DFT results

Crystal & Symmetry & Case & Functional & Remark & Workfunction [eV] \\
\hline
In$_{4}$AuPd(101) & P4/mmm & 11.1-Å-thick slab & vdW-DF3-opt2 & - & 4.3 \\
MnPtGe & P-6m2 & (11-20) surface, 6.4 Å film & PBEsol & - & 4.7 \\
ScSeS(100) & P2$_{1}$ & 3.7-Å-thick slab & r²SCAN & doubtful: the cell's symmetry or starting geometry may have kept it from a lower structure & 4.6 \\
PtCa$_{2}$P(010) & Amm2 & 8.6-Å-thick slab & r2SCAN+SOC & - & 3.0 \\
Ag$_{6}$CaSr$_{2}$ & - & (10-10)-oriented slab, thickness ≈ 7 Å, indexed as {11-20} in the underlying hexagonal cell, Au substituted for the outermost Ag & r²SCAN & doubtful: the k-mesh, or the interpolation on it, may be too coarse & 3.3 \\
aluminum (Al) & - & (001)-oriented slab, ca. 12 Å thick, outermost aluminum exchanged for copper & LDA & - & 4.5 \\
Cu$_{3}$CoTi$_{4}$(100) & I4mm & 8.6-Å-thick slab & r2SCAN+rVV10 & - & 4.3 \\
Ga$_{5}$AgMg$_{4}$(110) & P4/mmm & 6.3-Å-thick slab & HSE06 & - & 3.9 \\